crystal & symmetry & case & method & result \\
\hline
orthorhombic MnFePtCo$_5$ & Pmmm & uniaxially strained by -3.6% along [001], zero transverse strain & DFT-PBEsol & average nearest-neighbor distance 2.414 Å; min. Co–1NN distance 2.387 Å; largest Co–ligand distance in the first coordination shell 2.653 Å \\
tetragonal Cu$_2$TiPd & P4/mmm & fixed Cu$_2$ZrPd cell & DFT-PBEsol & average nearest-neighbor distance 2.683 Å; average of the 14 shortest interatomic distances from the Ti site 2.860 Å \\
Sc$_2$Te$_3$ & - & isolated sheet, uniaxially strained by +1% along a shortest lattice vector & DFT-PBE & average nearest-neighbor distance 2.888 Å; thickness t measured between outermost atomic centres 6.880 Å; min. Te–1NN distance 2.845 Å; largest Te–ligand distance in the first coordination shell 3.077 Å; in-plane transverse strain -0.227 % \\
SbB2N3 & Fmm2 & on the lattice of AlB2N3 & rev-vdW-DF2 & average nearest-neighbor distance 1.466 Å; average of the 3 shortest interatomic distances from the Sb site 1.937 Å \\
tetragonal ScGaAlN$_3$ & I4mm & uniaxially strained by +3% along [110], zero transverse strain & DFT-PBE & average nearest-neighbor distance 2.042 Å; min. Sc–1NN distance 2.179 Å; largest Sc–ligand distance in the first coordination shell 2.244 Å \\
monoclinic Pb$_3$Ti$_2$SnO$_9$ & Pm & (001) biaxial strain, ε$_∥$ = +2.25%, ε$_⊥$ = 0 & DFT (r2SCAN) & average nearest-neighbor distance 2.036 Å; min. Ti–1NN distance 1.773 Å; largest Ti–ligand distance in the first coordination shell 2.297 Å \\
monoclinic Cd$_6$SSe$_2$Te$_3$ & Cm & (001) biaxial strain, ε$_∥$ = -2.25%, ε$_⊥$ = 0 & DFT-PBE & average nearest-neighbor distance 2.661 Å; min. S–1NN distance 2.556 Å; largest S–ligand distance in the first coordination shell 2.603 Å \\
tetragonal SrCaVO$_4$ & I4mm & [110], [001] shear strain component = +3% & DFT (LDA) & average nearest-neighbor distance 2.018 Å; min. Sr–1NN distance 2.342 Å; largest Sr–ligand distance in the first coordination shell 2.633 Å \\
HfO & Fm-3m & on the lattice of HfC & DFT-PBEsol & average nearest-neighbor distance 2.303 Å; average of the 6 shortest interatomic distances from the O site 2.303 Å \\
orthorhombic CaIn$_2$Al$_2$ & Imm2 & fixed BaIn$_2$Al$_2$ cell & DFT-PBEsol & average nearest-neighbor distance 2.892 Å; average of the 16 shortest interatomic distances from the Ca site 3.673 Å \\
tetragonal Ni$_6$CuAl & P4/mmm & [001], [110] shear strain component = +5.4% & DFT-PBEsol & average nearest-neighbor distance 2.426 Å; min. Cu–1NN distance 2.421 Å; largest Cu–ligand distance in the first coordination shell 2.516 Å \\
tetragonal TiVCN & P4/mmm & fixed TiNbCN cell & DFT (r2SCAN) & average nearest-neighbor distance 2.181 Å; average of the 6 shortest interatomic distances from the V site 2.187 Å \\